Calculated properties

r2SCAN+rVV10 run on clean Ge(001)-2×1, reaction C (adatom) + Ge (top layer) → C (top layer) + Ge (adatom) (an adatom's exchange into the top layer), 2.56 nm² cell finished: zero-point correction to the activation barrier (from an intermediate) = -0.02 eV, zero-point energy correction to the reaction energy = 0.01 eV
r2SCAN+rVV10 run on Ge(100)-(2×1), with one H on each dimer atom, etch step (*Ge)2(*GeH)GeH + CF2(g) → (*Ge)2GeH-CF2-*GeH (CF2 inserting into the Ge-Ge dimer bond), 1.28 nm² cell finished: ZPE correction to the activation energy from the adsorbed state = 0.02 eV, ΔZPE (separated reactants → TS) = 0.05 eV, ZPE correction to E_ads (before reaction) = 0.03 eV, ΔZPE_rxn (separated reactants → product) = 0.09 eV
r2SCAN+rVV10 run on Si0.5Ge0.5 (001) 2x1, clean, fully strained to Si, in-plane strain −2.0%, reaction Si2H6(g) → Si2H5* + H* (dissociative adsorption) at the two atoms of one dimer (bare Si and bare Si), in-plane supercell area 2.36 nm² (remark: one random arrangement of the alloy) finished: zero-point energy correction to the activation energy from the adsorbed state = -0.03 eV, ZPE(TS) − ZPE(separated reactants) = 0.00 eV, ΔZPE_ads before reaction = 0.03 eV, change in zero-point energy from the separated reactants to the product = 0.04 eV
r2SCAN+rVV10 run on clean Mo(110), reaction Me* + H* → CH4 (ligand's removal by adsorbed hydrogen; following CH4 → Me* + H*), in-plane supercell area 1.12 nm² finished: zero-point correction to the activation barrier = -0.02 eV, zero-point correction to ΔE_rxn, to the separated products = 0.12 eV
r2SCAN+rVV10 run on α-cristobalite SiO2(101) with 4.9 NH2/nm², reaction N-H* + Zr(NMe2)4 → N-Zr(NMe2)3* + HNMe2 (first ligand exchange), in-plane supercell area 1.63 nm² (remark: the surface is metastable, as it has a lower form) finished: zero-point energy correction to the activation energy from the adsorbed state = -0.13 eV, ZPE(TS) − ZPE(separated reactants) = -0.09 eV, ΔZPE_ads before reaction = 0.04 eV, zero-point correction to ΔE_rxn, from the separated reactants to the separated products = 0.00 eV
r2SCAN+rVV10 run on H-terminated Si(100)-(2×1) with one H per dimer atom, reaction Si-H* + HfCl4 → Si-Cl* + HfHCl3 (ligand's swap with surface hydrogen), in-plane supercell area 1.18 nm² finished: zero-point energy correction to the activation energy from the adsorbed state = -0.02 eV, ZPE(TS) − ZPE(separated reactants) = -0.01 eV, ΔZPE_ads before reaction = 0.01 eV, zero-point correction to ΔE_rxn, from the separated reactants to the separated products = -0.03 eV
r2SCAN+rVV10 run on otherwise clean Si(001)-2×1 in which one Ga atom sits in the nearest like top site that has no bond to the site, reaction Cl* + H* → HCl(g) (recombinative desorption) at neighbouring atoms of two dimers in one row (Si-Cl and Si-H), in-plane supercell area 2.36 nm² (remark: the saddle may be that of another motion) finished: zero-point correction to the activation barrier = -0.06 eV
r2SCAN+rVV10 run on H-covered Si(001)-2×1, with one C atom just under the site, reaction BH3(g) + H* → BH2* + H2(g) (exchange with a surface group; the two bonds swap partners) at a surface Si atom, 2.36 nm² cell (remark: the saddle covers only a later part of the step; the saddle may be that of another motion) finished: zero-point-energy correction to the energy barrier from the initial state of the path = -0.14 eV, ZPE(TS) − ZPE(separated reactants) = -0.04 eV